crystal  symmetry  theory  remark  net magnetic moment [μB/atom]
ordered GeTe0.875Se0.125  R3m  r2SCAN+D4  -  0.00
LTON  Ima2  r2SCAN meta-GGA  -  0.00
YZr2Co2NiSb3  Imm2  r2SCAN meta-GGA  -  0.00
BiAlS3  Pnma  r2SCAN meta-GGA  -  0.00
NH4F  P63mc  rev-vdW-DF2  -  0.00
Zn2MnO3  Cmc2_1  HSE06 hybrid DFT  -  0.00
thallium fluorosilicate  P-3m1  r2SCAN+rVV10  -  0.00
Ta5Ge3  I4/mcm  r2SCAN meta-GGA  -  0.00
CsVSe2  P-1  r2SCAN meta-GGA  -  0.00
Hf6CCl12  R-3  r2SCAN meta-GGA  -  0.00
sodium sulfhydrate  P4/nmm  vdW-DF-cx  -  0.00
Sr2Al3  Fdd2  r2SCAN meta-GGA  -  0.00
BaTa3Nb5O14  Pmc2_1  r2SCAN meta-GGA  -  0.00
Sc3Al5O12  Ia-3d  HSE06 hybrid DFT  -  0.00
Mg13O12(O2)  R-3  r2SCAN meta-GGA  -  0.00
Mg2FeNb2O8  C2/c  r2SCAN+U  the magnetic order is undecided  0.31